First-principles data

Crystal	Symmetry	Functional	Result	experiment
Cs$_{2}$BiInBr$_{6}$	R$\bar{3}$, No. 148	r2SCAN+rVV10, averaged at 300 K	avg. m$_{h}$* 0.13 mₑ	-
Cd$_{2}$ZnTeO$_{6}$	P$\bar{1}$, No. 2	r2SCAN+rVV10, averaged at 300 K	avg. m$_{h}$* 2.73 mₑ	-
NaCaYSe$_{3}$	Imm2, No. 44	r2SCAN+rVV10, averaged at 300 K	avg. m$_{h}$* 0.65 mₑ	-
BaPb$_{2}$S$_{3}$	Pmmn, No. 59	r2SCAN+rVV10, averaged at 300 K	avg. m$_{h}$* 0.49 mₑ	-
CuPt$_{2}$S$_{4}$	P2/m, No. 10	r2SCAN, averaged at 300 K	avg. m$_{h}$* 0.773 mₑ	-
silver monoiodide (AgI)	Cmcm, No. 63	r2SCAN+rVV10, averaged at 300 K	avg. m$_{h}$* 0.54 mₑ	-
silver metaniobate (AgNbO$_{3}$)	R3c, No. 161	r2SCAN, averaged at 300 K	avg. m$_{h}$* 2.92 mₑ	-
Cd7In2Te10	C2	r2SCAN+rVV10, averaged at 300 K	avg. m$_{h}$* 0.84 mₑ	-
CaSn(BO$_{3}$)$_{2}$	R$\bar{3}$, No. 148	a calculation of effective masses (r2SCAN on HSE06's structure, without spin-orbit coupling)	avg. m$_{h}$* 3.31 mₑ; m*$_{DOS}$,e 0.72 mₑ; m*$_{e}$ along the lightest axis 0.58 mₑ; electron effective mass in the heaviest direction 1.23 mₑ; energy separation to the next conduction band at the CBM 2.81 eV; valence-band DOS effective mass 9.80 mₑ	-
Li$_{2}$GeTeO$_{6}$	R3, No. 146	a calculation of effective masses (r2SCAN on HSE06's structure, without spin-orbit coupling)	avg. m$_{h}$* 6.31 mₑ; m*$_{DOS}$,e 0.55 mₑ; m*$_{e}$ along the lightest axis 0.49 mₑ; electron effective mass in the heaviest direction 0.75 mₑ; energy separation to the next conduction band at the CBM 3.21 eV; valence-band DOS effective mass 19.39 mₑ	-
SrSc$_{2}$Po$_{4}$	P2/c, No. 13	r2SCAN+rVV10, averaged at 300 K	avg. m$_{h}$* 0.31 mₑ	-
β-cuprous iodide	P$\bar{3}$m1, No. 164	r2SCAN+D4, averaged at 300 K	avg. m$_{h}$* 2.30 mₑ	CuI (γ, F-43m): hole mass 1.4 m_e
zinc gallium oxide (ZnGa$_{2}$O$_{4}$)	Imma, No. 74	r2SCAN, averaged at 300 K	avg. m$_{h}$* 2.35 mₑ	-
β-TeO2	Pbca	r2SCAN, averaged at 300 K	avg. m$_{h}$* 1.24 mₑ	-
SrGa$_{2}$Ge$_{2}$O$_{8}$	P2$_{1}$/c, No. 14	r2SCAN, averaged at 300 K	avg. m$_{h}$* 9.64 mₑ	-
K$_{2}$PdO$_{2}$	Immm, No. 71	r2SCAN+rVV10, without spin-orbit coupling, averaged at 300 K	avg. m$_{h}$* 2.34 mₑ	-
Pb2MgO5	Cmcm	a calculation of effective masses (r2SCAN on HSE06's structure, without spin-orbit coupling)	avg. m$_{h}$* 1.48 mₑ; m*$_{DOS}$,e 0.22 mₑ; m*$_{e}$ along the lightest axis 0.20 mₑ; electron effective mass in the heaviest direction 0.25 mₑ; energy separation to the next conduction band at the CBM 2.19 eV; valence-band DOS effective mass 3.11 mₑ	-
CaFe2O4-type strontium scandate	-	r2SCAN, averaged at 300 K	avg. m$_{h}$* 2.41 mₑ	-
KCuZrSe$_{3}$	Cmmm, No. 65	a calculation of effective masses (r2SCAN on HSE06's structure, without spin-orbit coupling)	avg. m$_{h}$* 0.50 mₑ; m*$_{DOS}$,e 0.79 mₑ; m*$_{e}$ along the lightest axis 0.27 mₑ; electron effective mass in the heaviest direction 5.02 mₑ; energy separation to the next conduction band at the CBM 0.37 eV; valence-band DOS effective mass 1.56 mₑ	-
RbLiO	P6$_{3}$/mmc, No. 194	r2SCAN, averaged at 300 K	avg. m$_{h}$* 2.86 mₑ	-
SnGeI4	P2/m	a calculation of effective masses (r2SCAN on HSE06+D3's structure, without spin-orbit coupling)	avg. m$_{h}$* 0.98 mₑ; m*$_{DOS}$,e 0.41 mₑ; m*$_{e}$ along the lightest axis 0.25 mₑ; electron effective mass in the heaviest direction 1.42 mₑ; energy separation to the next conduction band at the CBM 0.49 eV; valence-band DOS effective mass 1.81 mₑ	-
TlIn$_{3}$I$_{4}$	Pm, No. 6	r2SCAN, averaged at 300 K	avg. m$_{h}$* 0.43 mₑ	-
Ba$_{2}$Sn(BO$_{3}$)$_{2}$	C2/m, No. 12	r2SCAN, averaged at 300 K	avg. m$_{h}$* 1.31 mₑ	-
ordered TlI$_{0.5}$Cl$_{0.5}$	P4/mmm, No. 123	r2SCAN+rVV10, averaged at 300 K	avg. m$_{h}$* 0.56 mₑ	-
NaZn$_{3}$ScO$_{5}$	P3m1, No. 156	a calculation of effective masses (r2SCAN on HSE06's structure, without spin-orbit coupling)	avg. m$_{h}$* 2.08 mₑ; m*$_{DOS}$,e 0.34 mₑ; m*$_{e}$ along the lightest axis 0.31 mₑ; electron effective mass in the heaviest direction 0.49 mₑ; energy separation to the next conduction band at the CBM 1.34 eV; valence-band DOS effective mass 3.88 mₑ	-
Li$_{2}$Be$_{2}$SiTe$_{5}$	C2, No. 5	r2SCAN, averaged at 300 K	avg. m$_{h}$* 0.52 mₑ	-
BiCuSe2	R-3m	a calculation of effective masses (r2SCAN on HSE06's structure, without spin-orbit coupling)	avg. m$_{h}$* 0.266 mₑ; m*$_{DOS}$,e 0.626 mₑ; m*$_{e}$ along the lightest axis 0.20 mₑ; electron effective mass in the heaviest direction 0.24 mₑ; energy separation to the next conduction band at the CBM 3.05 eV; valence-band DOS effective mass 1.433 mₑ	-
RbAu$_{3}$Se$_{2}$	P$\bar{3}$m1, No. 164	r2SCAN+rVV10, averaged at 300 K	avg. m$_{h}$* 0.48 mₑ	-
K2NiF4-type dicalcium germanate	-	a calculation of effective masses (r2SCAN on HSE06's structure, without spin-orbit coupling)	avg. m$_{h}$* 1.42 mₑ; m*$_{DOS}$,e 0.45 mₑ; m*$_{e}$ along the lightest axis 0.40 mₑ; electron effective mass in the heaviest direction 0.62 mₑ; energy separation to the next conduction band at the CBM 1.45 eV; valence-band DOS effective mass 2.99 mₑ	-
CaHgO$_{2}$	R$\bar{3}$m, No. 166	r2SCAN+rVV10, averaged at 300 K	avg. m$_{h}$* 1.53 mₑ	-
Li$_{5}$CdO$_{3}$	P2$_{1}$/m, No. 11	a calculation of effective masses (r2SCAN on HSE06's structure, without spin-orbit coupling)	avg. m$_{h}$* 1.02 mₑ; m*$_{DOS}$,e 1.31 mₑ; m*$_{e}$ along the lightest axis 0.56 mₑ; energy separation to the next conduction band at the CBM 0.96 eV; valence-band DOS effective mass 5.34 mₑ; minimum eigenvalue of the hole effective-mass tensor 0.35 mₑ	-